Simulation summary

r2SCAN gives GeNbY [P4/nmm] a ρ_calc of 6.63 g/cm^3, an energy relative to competing phases of -35 meV atom⁻¹ and a density of states at the Fermi level of 0.32 per eV per atom.
r²SCAN+rVV10 gives SnTe [Pnma] a ρ_calc of 6.35 g/cm^3, an energy relative to competing phases of 13 meV atom⁻¹ and a cohesive energy (E_coh) of 3.26 eV/atom. As measured, SnTe (Fm-3m) has a cohesive energy of 568 kJ/mol (heats of formation). As measured, SnTe (cubic, Fm-3m) has a density of 6.451 g/cm³ (single crystal, 250 K).
HSE06 gives CeCl₆Cs₂ [Fm-3m] a calculated smallest direct gap of 3.36 eV.
HSE06 predicts that In₅O₁₂Y₃ [Ia-3d] has a calculated smallest direct gap of 3.46 eV.
diffusion Monte Carlo on cohesion (with LDA's fixed nodes) predicts that BRbSe₃ [P2₁/c] has a cohesive energy E_coh from diffusion quantum Monte Carlo of 3.61 eV/atom.
r²SCAN+rVV10 gives the (10-1) facet of Al₂S₂Se₂Zn [C2] a surface energy σ of 0.77 J/m^2.
r²SCAN+rVV10 gives ordered Cs₀.₅Li₀.₅Cl [P4/nmm] a bulk modulus of 22 GPa.
r2SCAN gives rhombohedral Al₄C₃ a bulk modulus of 171 GPa. When it is measured, the bulk modulus is 233 GPa.
r²SCAN+rVV10 gives CdCsLuTe₃ [Cmcm] a total magnetic moment per atom of 0.00 μB per atom.
r²SCAN+U gives CaCrLaMoO₆ [Pc] a largest atom-resolved magnetic moment of 2.34 μ_B, a Js of 0.10 T and a FM stabilisation energy against the most favourable competing order of -63 meV per magnetic atom.
r²SCAN+U gives olivine FeMnO₄Si a bulk modulus of 136 GPa.
r²SCAN+U gives CrO₄Ta [I4₁md] a cell volume per atom of 10.9 Å³/atom.
r2SCAN predicts that LiO₂Ti [I4₁/amd] has a shear modulus of 126 GPa and a modulus of elasticity in tension of 304 GPa.
r2SCAN gives B₂Be₃Mn₂ [C2/m] a formation energy from the elements of -0.30 eV/atom.
r2SCAN gives CeMnNi4 [F-43m] a shear modulus of 63 GPa and a modulus of elasticity in tension of 166 GPa.
derived from the RPA on the spins' coupling (on r²SCAN+U's orbitals) gives Mn₄O₈Sr [C2/m] a ΔE_RPA = E(FM) − E(lowest antiparallel order) of 0.5 meV per magnetic atom.